GaNaH4 (space group No. 63) | r2SCAN meta-GGA | bulk modulus: 16 GPa